formula; symmetry; case; method; result; observed
(100)-oriented monoclinic ScAsTe₃ surface; No. 12; -; r2SCAN+rVV10; ionization potential 5.0 eV; -
HfTiNb4S18; Pm; -; r2SCAN, from the optical spectrum; intraband plasma energy ħω_p 4.52 eV; -
Lu2Y2C3; I213; -; HSE; calculated Eg^dir 1.20 eV; -
K2TaSbO6; Fm-3m; -; r²SCAN; "G-modulus 132 GPa; Young's modulus 322 GPa"; -
(001)-oriented monoclinic Be₃H₂F₄ surface; No. 5; -; r2SCAN+rVV10; surface energy γ 0.8 J m-2; -
orthorhombic sodium nitride NaN₃; No. 58; -; r²SCAN; "fraction of the positive contribution to thermal expansion canceled by modes with negative Grüneisen parameters at room temperature (r2SCAN) 0.00 %; Young's modulus × (r2SCAN average linear CTE at room temperature)² 45.6 J/(m³ K²)"; -
(010)-oriented orthorhombic Zn₂Ge₅N₈ surface; No. 31; -; r²SCAN; ionization potential 5.5 eV; -
orthorhombic AuPt₂ZrHfYSb₄; No. 24; -; an independent-particle absorption spectrum (r2SCAN, shifted to HSE06's gap); "calculated optical absorption edge minus bandgap 0.19 eV; optical anisotropy Δn (589 nm) 0.543; refractive index n (λ = 589 nm) 4.93"; -
M'-YTaO4; P2/c; -; r2SCANh; low-frequency dielectric constant 15; -
orthorhombic lanthanum tungsten oxide La₂W₃O₁₂; No. 21; -; r2SCAN0; formation energy -2.7 eV/atom; La2W3O12 (C2/c): formation enthalpy = -4540 kJ/mol
hexagonal Mo₄Ta₂C₃N₃; No. 189; -; r²SCAN; net magnetization 0.0 μB/atom; -
orthorhombic Ga₅Zn₅SbAs₄S₅; No. 25; -; r²SCAN; "crystal density 4.80 g/cc; decomposition energy (negative if stable) 43 meV/atom; atomisation energy per atom 3.17 eV/atom"; -
cubic Ag₆Ge₄Si₆P₁₂S; No. 217; temperature: 300; r²SCAN; "maximum directional lattice thermal conductivity at room temperature from the Boltzmann transport equation with r2SCAN 0.51 W/(m·K); 4ph scattering rate Γ_4ph normalised by the total rate for heat-carrying modes at room temperature (BTE with r2SCAN force constants) 18.3 %; thermal-conductivity-weighted median phonon mean free path at room temperature from r2SCAN BTE calculations 1.8 nm; κ_lat along the a axis at room temperature from the phonon Boltzmann equation in r2SCAN 0.51 W/(m·K); κph(300 K) parallel to b from the Peierls–Boltzmann equation at the r²SCAN level 0.51 W/(m·K); κL,c(300 K) from DFT (r2SCAN) + phonon BTE 0.51 W/(m·K)"; -
Ti2NbB6; P6/mmm; -; r²SCAN; atomic volume 9 Å³ per atom; -
monoclinic sodium copper oxide NaCuO₂; No. 12; temperature: 300; Boltzmann equation in PET-MAD, on a structure that the potential relaxed and DFT didn't; "coherence fraction κC/κL at room temperature (MLIP, BTE) 1.50 %; proportion of heat-carrying phonon scattering due to 4-phonon interactions at room temperature (Peierls-Boltzmann equation, machine-learning force field) 13.6 %; phonon mean free path at which the normalized cumulative κL reaches 0.5 (BTE with an MLFF, T = 300 K) 27.2 nm; phonon thermal conductivity along a at room temperature from the BTE with MLIP force constants 5.71 W/(m·K); phononic thermal conductivity κph parallel to the crystallographic b axis at room temperature from the BTE with a machine learning potential (MLP) 36.23 W/(m·K); lattice thermal conductivity along the c axis at room temperature (BTE, MLIP) 7.51 W/(m·K)"; -
AlHf₂C MAX phase; No. 194; -; r²SCAN; "crystal density 9.94 g/cc; decomposition energy (negative if stable) 24 meV/atom; atomisation energy per atom 6.80 eV/atom; DOS at the Fermi level 0.27 per eV per atom"; density = 9.94 g/cm³ (theoretical density from lattice parameters)